compound  space group  case  method  remark  result
4H-SiC  P63mc  La on Si's site, 4H polytype, quasi-cubic (k) Si site, charge -1, no free-carrier scattering, averaged over directions  PBEsol (partly with r²SCAN force constants) + T-matrix and Boltzmann transport  the same calculation in r2SCAN missed its lab check on dopants that give free carriers; the defect's scattering is probably a little low; from a small supercell, whose images affect the defect strongly  lattice thermal conductivity at 300 K (1e17 defects/cm³) 421 W/(m K); lattice thermal conductivity at 300 K (1e18 defects/cm³) 394 W/(m K); lattice thermal conductivity at 300 K (1e19 defects/cm³) 288 W/(m K); lattice thermal conductivity at 300 K (1e20 defects/cm³) 121 W/(m K)
zinc blende boron nitride  -  interstitial Al, charge +3, no free-carrier scattering, 1e20 defects/cm³  PBEsol (partly with r²SCAN force constants) + T-matrix and Boltzmann transport  the same calculation in r2SCAN missed its lab check on dopants that give free carriers; the defect's scattering is probably a little low  lattice thermal conductivity at 300 K (with only the defect's force-constant change, as if it had no mass) 354 W/(m K)